We ran RPBE on rescaled r²SCAN geometries on O bound to the N vacancy in Ta4N5 in I4/m (symmetry-distinct N site of lowest energy, 5 O–Ta and 1 O–N contacts, vacancy creation included, O2 gas and elemental N as reservoirs) (remark: not checked against measurements) and found that its dissolution energy neglecting zero-point vibrations is -1.32 eV and its E_sol incl. r2SCAN ZPE is -1.30 eV.

We ran PBEsol on r²SCAN geometries on a gallium interstitial defect in W2C in P-31m (remark: not checked against measurements) and found that its dissolution energy of Ga, referenced to bulk Ga is 4.55 eV.